compound; space group; system; theory; remark; result
rock-salt ZrN; Fm-3m; interstitial F, in the lowest form on its migration path; RPBE; not checked against measurements; diagonal component of the isotropic elastic dipole tensor, P_11 = P_22 = P_33 (positive for lattice expansion) 18.1 eV
isolated Zn⁰–Ta⁰ atom pair; -; lowest-energy state found, separate α and β spatial orbitals; scalar-relativistic CCSD(T); unlike r2SCAN's; "N_α − N_β at R = 2 Å 3; N_α − N_β at R = 2.2 Å 3; N_α − N_β at R = 2.4 Å 3; N_α − N_β at R = 2.6 Å 3"
Σ83 (119)[1-10] symmetric tilt grain boundary in diamond-cubic C; -; -; DFT-PBEsol; "from thin grains and few k-points, so it can be tenths of an eV off; a lower structure may exist"; "E_HO − E_VBM(bulk) -0.30 eV; lowest unoccupied state energy referenced to the bulk conduction-band minimum -0.22 eV"
amorphous Al2O3 with 7.2 OH per nm²; -; "reaction [C4H10N]* + MoO2Cl2 → Cl* + [C4H10N]MoO2Cl at a full inhibitor layer of butylamine (bound by BuNH2 + OH* → C4H10N* + H2O; 3.6 per nm²), 1.11 nm² cell, gas at 10 Pa"; transition-state theory on optB88-vdW//r2SCAN+rVV10; "not checked against measurements; from a constrained structure, not a true saddle; one patch of a glass that a learned potential made; the slab has a lower form; with estimated vibrations"; base-10 logarithm of the unimolecular rate constant from the adsorbed state in s⁻¹ at 400 °C 1.3
Ti(NMe2)4 adsorbed on bare Si(100), with buckled dimers (p(2×2)); -; molecularly adsorbed at 0.85 per nm²; r2SCAN+rVV10; partly dissociated, with a bond stretched by over 18%; "d_min(Ti_ads-Si_surf) 2.99 Å; d_min(N_ads-Si_surf) 1.85 Å; largest adsorption-induced change in Ti-N bond length 0.355 Å; largest adsorption-induced change in C-N bond length 0.037 Å; largest adsorption-induced change in C-H bond length -0.010 Å"
O vacancy near the interfaces of HfO2 over SiO2 on Si(110); -; first SiO2/a-HfO2 interface (no. 2), 1.5 Å inside the HfO2, site coordination 3 Hf; DFT-HSE06; "one site in one model; this method missed its lab check"; isotropic Hf-177 hyperfine coupling constant of the atom with the largest spin density, charge state +1 141.8 MHz
model 2 of the a-SiO2/a-InGaZnO4 interface with a nearby O vacancy and added N; -; 2.3 Å from interface 1 on the amorphous InGaZnO4 side; DFT-HSE06; "one site in one model; this method missed its lab check"; isotropic N-14 hyperfine coupling constant of the atom with the largest spin density, charge state 0 32.2 MHz
wurtzite GaN; P63mc; Ni incorporated on the Ga sublattice, charge -1, spin 1, about C1 symmetry, nucleus: N with 3 Ga at 1.91 Å and 1 Ni at 2.02 Å, 2.02 Å from the atom with the most spin; r2SCAN on HSE06 geometries; -; "C_Q(¹⁴N) -0.59 MHz; Voronoi spin population of the atom 0.085 electrons"